First-principles data

| Formula | Symmetry | Case | Theory | Remark | ⁷⁵As A-tensor principal value closest to zero [MHz] | Arsenic-75 hyperfine tensor eigenvalue with the middle absolute value [MHz] | Largest-magnitude principal value of the ⁷⁵As hyperfine tensor [MHz] |
|---|---|---|---|---|---|---|---|
| zinc-blende GaAs | F-43m | Cl on As's site, charge +1, spin 1/2, about C3v symmetry, nucleus: As with 4 Ga at 2.45 to 2.46 Å, 8.39 Å from the atom with the most spin, mean of 6 alike | HSE06 | this charge is never the stable one; the isotropic part lacks core polarization; in a test radical the isotropic part was over 25% off the all-electron value | 5.65 | 5.78 | 6.46 |
| wurtzite GaN | P63mc | As on Ga's site, charge +1, spin 1/2, about C3v symmetry, nucleus: As with 4 N at 1.91 to 2.16 Å, part of the defect, 2.16 Å from the atom with the most spin | HSE06 | this charge is never the stable one; the isotropic part lacks core polarization; in a test radical the isotropic part was over 25% off the all-electron value | 4355 | 4355 | 4409 |
| alpha-quartz SiO2 | P3221 | As on Si's site next to C on O's site, charge 0, spin 1/2, about C1 symmetry, nucleus: As with 2 O at 1.79 to 1.80 Å and 1 C at 1.89 Å, part of the defect, 1.89 Å from the atom with the most spin | HSE06 | the isotropic part lacks core polarization; in a test radical the isotropic part was over 25% off the all-electron value | 1.68 | 19.0 | -39.3 |
| monoclinic ZrO$_2$ | P2$_1$/c, no. 14 | As on the O site (AsO), charge 0, spin 1/2, on the O site with 3 Zr at a mean 2.09 Å, about C1 symmetry, nucleus: As with 4 Zr at 2.49 to 2.83 Å and 3 O at 2.60 to 2.81 Å, part of the defect and with the most spin | HSE06 | this charge is never the stable one; the isotropic part lacks core polarization; in a test radical the isotropic part was over 25% off the all-electron value | -197 | -202 | 468 |